Formula	System	Method	Remark	Result
bare Cu(111)	reaction Mo(CO)6 → Mo(CO)5* + CO* (dissociative adsorption), 0.88 nm² cell	RPBE//r2SCAN+rVV10	not checked against measurements	pre-reaction adsorption energy, negative when bound 1.85 eV; product energy referenced to the separated reactants 0.74 eV; reaction energy relative to the separated reactants, product at the best site found 0.68 eV
(101)-oriented α-cristobalite SiO2 with 4.9 single surface silanol groups per square nanometer	etch step (*O)2TiF2 + HCl(g) → (*O)TiClF2 + *OH (HCl breaking the Ti-O back bond; once the site has reacted with 1 HF; Ti in place of the reacting Si atom; the site also has a dative bond to *OH), periodic slab with a lateral area of 1.63 nm²	HSE06-D3(BJ)//r2SCAN+rVV10 with a ωB97M-V cluster correction	not checked against measurements	initial-state adsorption energy Ead (negative for binding) -0.30 eV; relative energy of the product (separated reactants = 0) 0.03 eV
otherwise H-saturated Si(001)(2×1)	reaction SiH2Cl2(g) → SiH2Cl* + Cl* (dissociative adsorption) at the two atoms of one dimer (bare Si and bare Si), 2.36 nm² slab cell	HSE06-D3(BJ)//r2SCAN+rVV10 with a CCSD(T) cluster correction	not checked against measurements	pre-reaction adsorption energy, negative when bound -0.40 eV; product energy referenced to the separated reactants -2.43 eV
pristine rutile TiO2(110)	etch step PF3(g) → F (on 1 Ti) + PF2 (on 1 O and 1 Ti) (PF3 breaking its P-F bond), lateral cell area of 1.15 nm²	ωB97M-V//r2SCAN+rVV10	not checked against measurements; sensitive to the slab's thickness	binding energy of the reactant on the surface before reaction (negative if bound) -0.68 eV; energy of reaction, separated reactants to product -1.77 eV